Computed values

formula  case  method  remark  result
hydroxylated monoclinic HfO2(-111), with 2.3 terminal OH and 2.3 bridging OH per nm²  C atom (in C4FeO4; bonded to O and Fe; one of 4 alike) of the adsorbed product of the step Fe(CO)5 → Fe(CO)4* + CO, coverage 0.76 per nm²  r²SCAN ΔSCF on r²SCAN+rVV10 geometries  not checked against measurements; the product may have lower forms; less sure, as electrons probably drifted into a level that the hole pulls down  core-level C 1s binding-energy shift (relative to C bonded to O and Fe in gaseous Fe(CO)5, a mean over 5 such atoms) -1.79 eV; final-state (screening) part of the C 1s shift (relative to C bonded to O and Fe in gaseous Fe(CO)5, a mean over 5 such atoms) -1.49 eV
F-terminated amorphous Al2O3 (7.2 F nm⁻²)  C atom (bonded to 3 H and Si; C-Si 1.85 Å) of intact adsorbed SiMe2(NMe2)2, coverage 0.90 per nm²  PBEsol ΔSCF on r²SCAN+rVV10 geometries  not checked against measurements; one small patch, and a learned potential made the glass; the surface is metastable, as it has a lower form  core-level C 1s binding-energy shift (relative to C bonded to 3 H and Si in gaseous SiMe2(NMe2)2) 1.54 eV